Simulation summary

Task: estimate the r2SCAN+rVV10 result for tetrakis(dimethylamido)molybdenum adsorbed on a-HfO2 with a surface OH coverage of 6.7 per nm² (1.19 nm² supercell) (remark: a structure isn't fully relaxed; one patch of a glass that a learned potential made).
Answer: shortest N–Hf distance between the molecule and the surface (N in the molecule, Hf in the surface) 2.36 Å, shortest Mo–O distance between the molecule and the surface (Mo in the molecule, O in the surface) 2.24 Å, shortest N–H distance between the molecule and the surface (N in the molecule, H in the surface) 1.73 Å, relative lengthening of the molecule's most elongated Mo-N bond upon adsorption 14 % and Bader net charge of the adsorbate 0.05 e